Simulation summary

α-TiPd
functional: r2SCANh
ΔHf: -0.57 eV per atom

tetragonal CsAuBr2Cl (I4/mmm)
functional: r2SCAN+rVV10 shifted to the HSE06 gap
linear absorption coefficient (direct transitions, 589 nm): 40 per μm